Simulation summary

When WPd2 (I4/mmm) is calculated with DFT (PBEsol), the N(E) within ~0.4 eV of EF is 0.718 states/eV per atom, the isotropic shear modulus μ (Hill approximation) is 104.3 GPa, the aggregate Young's modulus Y (VRH) is 273.8 GPa, the elastic modulus C11 is 436.9 GPa, the elastic modulus C12 is 114.8 GPa and the elastic modulus C13 is 181.1 GPa. We ran hybrid DFT (HSE06) on Ag2Cu3Al8 (Cmmm) and found that its theoretical energy gap is 0.0 eV. We ran MACE-MPA-0+D3(BJ) (machine-learned potential) on the (001) surface of rutile HfO2 (P42/mnm) (4.8 Å film) and found that its specific surface energy is 2.5 J/m2. We ran DFT (PBEsol) on BaRhGe3 (I4mm) and found that its N(E) within ~0.2 eV of EF is 0.383 states/eV per atom. We ran hybrid DFT (HSE06) on ZnRhF6 (R-3) and found that its theoretical energy gap between occupied and unoccupied states is 2.184 eV and its maximum site-projected spin moment is 0.693 μ_B. When a (100)-oriented CoGa3 surface (P4_2/mnm) (15.5 Å slab) is calculated with MS2 (remark: doubtful: it includes the strain energy of another functional's geometry), the specific surface energy is 1.9 J/m2. When a (110)-oriented VRhNiZn surface (P4mm) (5.7 Å slab) is calculated with DFT (r2SCAN), the workfunction is 4.7 eV. When a (100)-oriented BaRu2Ge2 surface (Fddd) (6.3 Å slab) is calculated with r2SCAN+SOC (remark: doubtful: it includes the strain energy of another functional's geometry), the specific surface energy is 1.4 J/m2. When Ba2MnN4 (Fmmm) is calculated with N12 (remark: doubtful), the N(E) within ~0.4 eV of EF is 1.033 states/eV per atom, the spin polarization ratio near the Fermi energy is 6.44 % and the maximum site-projected spin moment is 1.287 μ_B. When substitutional vanadium on the Zr site in ZrTiZnGa (I-4m2) (1 of 8 replaced) is calculated with r2SCAN+SOC, the N(E) within ~0.4 eV of EF is 0.719 states/eV per atom. When neutral antisite Ru on the Ta sublattice in TaRu2Fe (Fm-3m) (32 atoms per supercell, pure elements as reference) is calculated with TM (remark: doubtful: it includes the strain energy of another functional's geometry), the E_form is 2.4 eV. We ran hybrid DFT (HSE06) on Y3ScAl4O12 (Pm) and found that its avg. distance from Sc to its 8 NNs is 2.306 Å and its avg. distance from Y to its 8 NNs is 2.382 Å. When a (101) thin film of TiHg (roughly 14 angstroms thick) is calculated with DFT (PBEsol) (remark: doubtful), the lattice parameter along the a axis is 2.980 Å, the unit-cell parameter b is 5.017 Å, the mean nearest-neighbour (NN) spacing is 2.850 Å and the thickness between the outermost atoms is 12.20 Å. We ran rev-vdW-DF2 on Sn3Ge3Se4Te2 (Cm) (remark: doubtful: it includes the strain energy of another functional's geometry) and found that its E_f is -0.3 eV/atom. When a (001)-oriented BaCuBSe3 surface (C2/m) (7.1 Å slab) is calculated with r2SCAN+D4+SOC (remark: doubtful: it includes the strain energy of another functional's geometry), the specific surface energy is 0.2 J/m2. We ran optB88-vdW on a sheet of ZrPt2S2Se4 (Cm) (1 layer) (remark: doubtful) and found that its electron affinity (EA) is 4.8 eV.